Simulation summary

formula, symmetry, case, method, remark, surface energy per unit area [J/m^2]
ZnAgPdBa(112̄0) surface, R3m, 4.5 Å thick film, rev-vdW-DF2, doubtful: it includes the strain energy of another functional's geometry, 0.78
Hf₅N₄(101) surface, I4/m, 11.5 Å thick film, HSE, doubtful: it includes the strain energy of another functional's geometry, 2.34
TlFe₂S₂(100) surface, I4/mmm, 7.3 Å thick film, GGA-PBEsol, -, 0.90
β-ZrSi(100) surface, Cmcm, 11.2 Å thick film, r2SCAN+D3(BJ)-ATM, -, 2.66
Y₃GeTe₂(112̄0) surface, P3̄m1, 8.5 Å thick film, GGA-PBEsol, -, 1.09
AuAsTe, Cm, "(010) surface, 10.0 Å film", LDA, doubtful: it includes the strain energy of another functional's geometry, 0.94
Au₅Ta(110) surface, C2/m, 5.6 Å thick film, r²SCAN, -, 1.17
IrF₃(101̄0) surface, R3̄c, 5.7 Å thick film, r²SCAN, -, 1.57